Computed values

rev-vdW-DF2//r2SCAN+rVV10 gives the reaction PH2* + H* → PH* + H2(g) (elimination from an adsorbed fragment; the group's H leaves with the other site's H, and its P atom bonds to that site) at the two atoms of one dimer (Si-PH2 and Si-H) on otherwise H-covered Si(001) with a (2×1) reconstruction (surface cell area 2.36 nm²) (remark: not checked against measurements; a spin crossing wasn't calculated) an E_a of 2.29 eV and a reverse barrier height with respect to the products in their adsorbed state of 1.29 eV.

rev-vdW-DF2//r2SCAN+rVV10 gives the ligand transfer O* + CCl4 → O-CCl3* + Cl*, which hands Cl to a top Zr atom (originally bonded to 6 O) on bare monoclinic ZrO2(-111) (1.33 nm² cell) (remark: not checked against measurements; the barrier may be largely the molecule's release from another site; the ligand ends on another atom; the saddle may be that of another motion) an energy barrier from the adsorbed state of 1.48 eV, an energy of the transition state relative to the isolated reactants of 0.83 eV, an activation energy of the reverse reaction of 3.68 eV and an overall activation energy, taken as the largest climb from any state to a later one of 1.48 eV.

r2SCAN+rVV10 gives the reaction O-Hf(C5H5)(NMe2)2* → O-Hf(C5H5)(NMeCH2)* + HNMe2 (hydrogen transfer between ligands; following O-H* + HfCp(NMe2)3 → O-Hf(C5H5)(NMe2)2* + HNMe2; the grafted Hf is bonded to one O of the surface) on α-cristobalite SiO2(101) surface with a single-silanol density of 4.9 nm⁻² (surface cell area 1.63 nm²) (remark: not checked against measurements) an E_a of 1.53 eV and a reverse barrier height with respect to the products in their adsorbed state of 0.79 eV.

r2SCAN+rVV10 predicts that the reaction IiPr → C9H15N2* + H* (by C-H scission, with the H going to the surface's N; IiPr = 1,3-diisopropylimidazol-2-ylidene) on clean TiN(100) (1.16 nm² surface unit cell) (remark: this method missed its lab check on barriers; crowded by its periodic images) has a reaction barrier from the adsorbed state of 1.11 eV and an apparent barrier (transition state vs. separated reactants) of -0.67 eV.

RPBE//r2SCAN+rVV10 predicts that the reaction SiH4(g) → SiH3* + H* (dissociative adsorption) at the two atoms of one dimer (bare Si and bare Si) on clean Si0.25Ge0.75(001) surface with (2×1) periodicity (surface cell area 2.51 nm²) (remark: r2SCAN+rVV10 missed its lab check on barriers; one random arrangement of the alloy) has an energy barrier measured from the adsorbed state of 0.31 eV, an apparent activation energy (TS relative to the separated reactants) of 0.38 eV, an activation energy of the reverse reaction of 1.97 eV and an overall reaction barrier, maximum energy rise from any state to a subsequent state of 0.38 eV.

optB88-vdW//r2SCAN+rVV10 gives the reaction aniline → NHPh* + H* (by N-H scission, opening one of the surface's Si-N bonds) on amorphous Si3N4 with 4.3 NH2 and 4.3 NH per 100 Å² of surface (1.16 nm² surface unit cell) (remark: r2SCAN+rVV10 missed its lab check on barriers; its edge-sharing tetrahedra may be unusually reactive; one patch of a glass that a learned potential made; the adsorbed and transition states count from slightly different forms of the surface; the slab has a lower form) a reaction barrier from the adsorbed state of 1.59 eV.

HSE06-D3(BJ)//r2SCAN+rVV10 predicts that the reaction SiHCl3(g) → SiCl3* + H* (dissociative adsorption; SiCl3 goes to the Ge atom and H to the Si atom) at neighbouring atoms of two dimers in one row (bare Si and bare Ge) on clean Si(001)-(2×1) surface (surface cell area 2.36 nm²) (remark: r2SCAN+rVV10 missed its lab check on barriers; the path was followed in a higher electronic state) has an energy barrier measured from the adsorbed state of 0.46 eV, an apparent activation energy (TS relative to the separated reactants) of -0.14 eV, an activation energy of the reverse reaction of 2.03 eV and an overall reaction barrier, maximum energy rise from any state to a subsequent state of 0.46 eV.

HSE06-D3(BJ)//r2SCAN+rVV10 gives the reaction O-H* + HfCp(NMe2)3 → O-Hf(NMe2)3* + CpH (HfCp(NMe2)3 = (cyclopentadienyl)tris(dimethylamido)hafnium) on a-HfO2 with an OH site density of 6.7 sites/nm² (1.19 nm² surface unit cell) (remark: r2SCAN+rVV10 missed its lab check on barriers; a higher saddle may lie on the way; crowded by its periodic images; includes a rearrangement of the surface; one patch of a glass that a learned potential made; other bonds change too) a reaction barrier from the adsorbed state of 1.17 eV.

RPBE//r2SCAN+rVV10 gives the reaction C2H5* + H* → C2H6(g) (recombinative desorption) at two bonded surface atoms (Ga-C2H5 and N-H) on otherwise adsorbate-free GaN(10-10) surface (surface cell area 1.32 nm²) (remark: r2SCAN+rVV10 missed its lab check on barriers) an E_a of 2.34 eV and a reverse barrier height with respect to the products in their adsorbed state of 1.17 eV.

rev-vdW-DF2//r2SCAN+rVV10 predicts that the reaction O-H* + AlBr3 → O-AlBr2* + HBr (first ligand exchange) on α-Al2O3(0001), hydroxylated, 15.3 bridging OH groups/nm² (surface cell area 1.37 nm²) (remark: r2SCAN+rVV10 missed its lab check on barriers) has an energy barrier measured from the adsorbed state of 1.09 eV, an apparent activation energy (TS relative to the separated reactants) of -1.60 eV, a reverse barrier height with respect to the products in their adsorbed state of 0.39 eV and a maximum uphill energy along the full pathway through desorption, from any state to any later one of 1.25 eV.

HSE06-D3(BJ)//r2SCAN+rVV10 predicts that the reaction C (adatom) + Si (top layer) → C (top layer) + Si (adatom) (an adatom's exchange into the top layer) on clean Si(001)-(2×1) under +3.0% biaxial strain (surface cell area 2.51 nm²) (remark: not checked against measurements; a bare dimer is flat rather than buckled in some state; on this stretched face a flat dimer may be lower) has an E_a of 0.95 eV and an activation energy of the reverse reaction of 1.30 eV.

r2SCAN+rVV10 gives the etch step (*Ge)2(*GeF)GeF → (*Ge)2GeF2 + *Ge (F moving from its neighbour; once the site has reacted with 1 F2) on bare Ge(100), with buckled dimers (p(2×2)) (1.28 nm² cell) (remark: this method missed its lab check on barriers) an E_a of 1.41 eV and an activation energy of the reverse reaction of 0.29 eV.

rev-vdW-DF2//r2SCAN+rVV10 gives the reaction C2H3O2* → C2H3O* + O* at a full inhibitor layer of acetic acid (bound by AcOH → C2H3O2* + ½ H2; 6.7 per nm²) on bare copper(111) (1.48 nm² surface unit cell) (remark: r2SCAN+rVV10 missed its lab check on layers' densities and losses) an E_a of 2.34 eV.